At the BEEF-vdW, on RPBE's structures level, the (211) surface of Ti3Si2 [P4/mbm] shows a ΔE_ads of H* (DFT, BEEF-vdW) of -1.14 eV, a ΔE_ads of S* (DFT, BEEF-vdW) of -3.17 eV and a BEEF-vdW adsorption energy difference (H minus S) of 2.03 eV.
At the BEEF-vdW, on RPBE's structures level, the (101) surface of ScPtGe [Pnma, orthorhombic] shows a ΔE_ads of H* (DFT, BEEF-vdW) of -0.18 eV, a ΔE_CH3* (BEEF-vdW) of 0.59 eV and a difference in adsorption energies (H minus CH3) at the BEEF-vdW level of -0.77 eV.
According to BEEF-vdW, on RPBE's structures, the (001) surface of HfTi4Te10 [C2/m, monoclinic] (slab: large) has a ΔE_ads of H* (DFT, BEEF-vdW) of 0.86 eV.
At the BEEF-vdW, on RPBE's structures level, the (241) surface of TaPd12In3 [Cmmm, orthorhombic] (slab: large) shows a ΔE_ads of H* (DFT, BEEF-vdW) of -0.43 eV, a ΔE_ads of O* (DFT, BEEF-vdW) of -1.19 eV and a BEEF-vdW adsorption energy difference (H minus O) of 0.76 eV.
At the BEEF-vdW, on RPBE's structures level, the (211) surface of Zr4CoCu [I422, tetragonal] (slab: large) shows a ΔE_ads of H* (DFT, BEEF-vdW) of -0.98 eV.
At the BEEF-vdW, on RPBE's structures level, the (10-10) surface of Ti2CP [P63/mmc, hexagonal] shows a ΔE_ads of H* (DFT, BEEF-vdW) of -0.26 eV, a ΔE_OH* (BEEF-vdW) of -0.50 eV and a difference in adsorption energies (H minus OH) at the BEEF-vdW level of 0.24 eV.
At the BEEF-vdW, on RPBE's structures level, the (001) surface of TiWCu [P4/nmm] shows a ΔE_ads of H* (DFT, BEEF-vdW) of -0.66 eV.
According to BEEF-vdW, on RPBE's structures, the (100) surface of η6-Cu5Sn4 has a ΔE_ads of H* (DFT, BEEF-vdW) of 0.09 eV.
At the BEEF-vdW, on RPBE's structures level, the (103) surface of SrNi2Sb2 [I4/mmm, tetragonal] shows a ΔE_ads of H* (DFT, BEEF-vdW) of 0.30 eV, a ΔE_ads of S* (DFT, BEEF-vdW) of -1.11 eV and a BEEF-vdW adsorption energy difference (H minus S) of 1.41 eV.
At the BEEF-vdW, on RPBE's structures level, the (10-1) surface of Zr2IrZn [P21/m, monoclinic] shows a ΔE_ads of H* (DFT, BEEF-vdW) of -0.48 eV.
According to BEEF-vdW, on RPBE's structures, the (20-1) surface of Ru2Ir3 [C2/c, monoclinic] has a ΔE_ads of H* (DFT, BEEF-vdW) of -0.39 eV, a ΔE_ads of S* (DFT, BEEF-vdW) of -2.33 eV and a BEEF-vdW adsorption energy difference (H minus S) of 1.94 eV.
At the BEEF-vdW, on RPBE's structures level, the (10-11) surface of AlB2-type MgB2 [P6/mmm, hexagonal] shows a ΔE_ads of H* (DFT, BEEF-vdW) of -1.18 eV.